the aqueous cleavage of the Si-N bond of Si(NH2)2F-NHSiH3 (a cluster model of silicon nitride) by F⁻, 6 further explicit waters, etchant at 1 mol/L, associative path by ωB97M-V/C-PCM//B3LYP-D4 (remark: this method missed its lab check) → relative Gibbs energy of adduct IM7 at 25 °C (separated reactants = 0) 45.9 kJ mol⁻¹, Gibbs energy of the eighth transition state relative to the separated reactants (H transfer, 25 °C) 47.8 kJ/mol, Gibbs energy of the eighth intermediate relative to the separated reactants (adduct, 25 °C) 47.4 kJ/mol, Gibbs free energy of the product complex relative to the separated reactants at 25 °C -14.1 kJ mol⁻¹